1. third intermediate in the aqueous oxidation of the Zn-Te bond of Zn(OH)(H2O)2-TeH (a cluster model of ZnTe) by Br2, 3 further explicit waters, etchant at 1 mol/L, multistep oxidation; at this point: with the bond whole and no new group other than water on the metal after the oxidant has split: B3LYP-D4/C-PCM distance between the central Zn and the leaving Te 2.686 angstrom